First-principles data

| crystal | symmetry | functional | remark | result | measured |
|---|---|---|---|---|---|
| SrTbCuS3 | #63 | hybrid DFT (HSE06) | 4f levels left out | calculated minimum direct band gap 2.42 eV | - |
| CsSn2Cl5 | I4/mcm | hybrid DFT (HSE06) | - | calculated minimum direct band gap 3.93 eV; calculated SOC-corrected band gap 3.78 eV; calculated spin-orbit-corrected direct band-gap energy 3.88 eV | - |
| C6H4FeN3O4S | #2 | hybrid DFT (HSE06) | - | calculated minimum direct band gap 2.59 eV | - |
| Rb3MgCl5 | #140 | hybrid DFT (HSE06) | - | calculated minimum direct band gap 5.93 eV; calculated SOC-corrected band gap 5.85 eV | - |
| ordered In0.5Al0.5N | #33 | GW (G₀W₀@r²SCAN) | - | calculated minimum direct band gap 3.07 eV; QP weight at the VBM 0.77; Z_CBM 0.81; calculated SOC-corrected band gap 3.07 eV; calculated spin-orbit-corrected direct band-gap energy 3.07 eV | In0.5Al0.5N (alloy, wurtzite, P63mc): optical gap 2.56 eV (film, sputtered on sapphire, degenerate n-type 10^20-10^21 cm-3, Burstein-Moss shifted) |
| C2H6N10 | #2 | hybrid DFT (HSE06) | - | calculated minimum direct band gap 5.74 eV; calculated SOC-corrected band gap 5.70 eV | - |
| KBa4(BO3)3 | #40 | hybrid DFT (HSE06) | - | calculated minimum direct band gap 5.47 eV; calculated SOC-corrected band gap 5.47 eV | - |
| C13H9CoNO5 | #15 | hybrid DFT (HSE06) | - | calculated minimum direct band gap 3.05 eV | - |